Computed values

- TiN(100) (clean surface), reaction Mo(NtBu)2(NMe2)2 → Mo(NtBu)2(NMe2)* + NMe2* (Mo(NtBu)2(NMe2)2 = bis(tert-butylimido)bis(dimethylamido)molybdenum) at a full inhibitor layer of butanal (bound by butanal → C4H7O* + ½ H2; 5.6 per nm²), less one molecule per cell,, lateral cell area: 1.78 nm²: r²SCAN+rVV10 (remark: an unconfirmed saddle) Bader partial charge on the reacting Ti atom in the transition-state structure 1.97 e, Bader partial charge on the reacting Mo atom in the transition-state structure 2.13 e, Bader partial charge on the reacting N atom in the transition-state structure -1.15 e